DFT (r2SCAN) run on CuGa3P2Te2 (P-4m2), on the lattice of CuGa3P2Se2 (remark: without LO-TO splitting) finished: maximum zone-center phonon frequency (no LO-TO splitting) = 394 cm⁻¹
hybrid DFT (HSE06) run on Al3PAsSb (Cm), +2.25% shear strain between [010] and [001] (remark: without LO-TO splitting) finished: maximum zone-center phonon frequency (no LO-TO splitting) = 424 cm⁻¹